First-principles data

Ba₁₁Sb₁₀ [No. 71], element: Sb, temperature: 1000, vacancies: 2
functional: PET-MAD, by classical dynamics
remark: an upper limit
log10 Sb self-diffusivity (or upper limit) in MD simulations with a universal machine-learned force field at T = 1000 K and 2% Sb-site vacancy concentration: -7.84 cm²/s